Computed values

Formula  Case  Theory  Remark  Transition level above valence band of amorphous In3GaZn2O8 (-1/-2) [eV]
Zn on Hf's site near the interface of amorphous HfO2 on amorphous In3GaZn2O8  1.7 Å into the amorphous HfO2 from interface 2, at a site bonded to 6 O  HISS  one site in one model; a metastable level in HSE06; not converged with the cell's size; the same calculation in HSE06 missed its lab check  1.91